Computed values

thermal atomic layer deposition of iridium on the Ir(111) surface from IrCp(C2H4)2 followed by H₂, doses: 10 Pa for 2 s then 100 Pa for 10 s, with 5 s purges; a mean-field microkinetic model on optB88-vdW//rev-vdW-DF2 (worse than guessing on published processes) (remark: this model missed its lab check; the model has no sink for the precursor's carbon, so any that stays limits growth; no growth of Ir, with solid C favoured; that may be false, as this functional puts deposition too far uphill; not yet steady); net number of Ir atoms deposited per unit area per cycle at 200 °C: 0.017 atoms/nm²
β-Ga2O3 (C2/m) with V on 4.17% of the Ga sites (1.6×10²¹ cm⁻³), periodic array of neutral dopants, site beside 6 O, at the undoped r2SCAN lattice, site symmetry m, no spin-orbit coupling; LAK on r2SCAN geometries (remark: not checked against measurements); mean energy of the second-lowest majority-spin V d level in the conduction band relative to the VBM: 5.87 eV; lower edge of the second-lowest majority-spin V d resonance in the conduction band relative to the valence band maximum: 5.37 eV; highest energy of the second majority-spin V d-like level from the bottom in the conduction band above the top of the valence band: 6.37 eV; occupation of the second-lowest V-d state within the conduction band (majority-spin channel): 0.0 %; share on V of the second-lowest majority-spin V d level in the conduction band: 55 %
homogeneous gas-phase ligand exchange Ti(N(CH₃)₂)4 + BCl₃ → Ti(N(CH₃)₂)3Cl + BCl₂N(CH₃)₂; ωB97M-V//ωB97X-D3(BJ) (remark: not checked against measurements); enthalpy of the singlet transition state relative to the separated reactants at 298 K: -120.2 kJ/mol
initially clean α-Al₂O₃(11̄02) surface after adsorption of 6.6 HF molecules per nm², reaction HF(g) → HF(surface, split or whole), A = 1.22 nm² per surface cell; RPA@PBEsol//r2SCAN+rVV10 (remark: not checked against measurements); average reaction energy from zero to this coverage: -2.04 eV
Zr at the Mo(110)/TiN(111) coincidence interface with N-terminated TiN, 0.98 nm² of interface per solute atom, surface cell ratio 14:13, relative rotation 0.8°, residual TiN strain 0.2% / -2.7%; PBEsol (remark: the same calculation in r2SCAN missed its lab check; an idealized interface, with no sites tried inside the TiN; the fracture surfaces are metastable); Rice-Wang ΔW_sep per solute, solute retained on the cleaved Mo surface (< 0 embrittling): 0.04 eV
α-cristobalite SiO2(101) with 4.9 single silanols per nm², band of the O-H stretch of weakly hydrogen-bonded OH bonded to Si (one mode per cell) at the reacting site after the step O-HfCl3* + Me2NNH2 → O-HfCl2(NHNMe2)* + HCl (earlier: HfCl4 binds at O-H and loses Cl as HCl), 1.6 nm² cell; rev-vdW-DF2 (remark: the product may have lower forms); average length of the bonds undergoing the stretching vibration: 0.974 angstrom
amorphous InGaZnO₄ surface at a coverage of 6.9 OH per nm², C atom (in C5H14NOSn; bonded to 3 H and C; one of 2 alike) of the adsorbed product of the step O-Sn(iPr)(NMe2)2* + H2O → O-Sn(iPr)(NMe2)(OH)* + HNMe2 (earlier: Sn(iPr)(NMe2)3 binds at O-H and loses NMe2 as HNMe2), surface concentration Γ = 0.86 nm⁻²; HSE06 ΔSCF on r2SCAN+rVV10 geometries (remark: not checked against measurements; one small patch, and a learned potential made the glass; the surface is metastable, as it has a lower form; the product may have lower forms); core-level C 1s binding-energy shift (relative to C bonded to 3 H and C in gaseous Sn(iPr)(NMe2)3): -0.45 eV
bare rutile SnO₂(110), ordered monolayer of the alcohol C18H38O (R-OH → RO* + H*, R = octadecyl, H* on a surface anion); optB88-vdW on rev-vdW-DF2 geometries (remark: not checked against measurements; sensitive to the slab's thickness; a small difference, which magnifies errors); incremental reaction energy per added molecule (2.33 → 3.11 nm⁻², negative if exothermic): -3.5 eV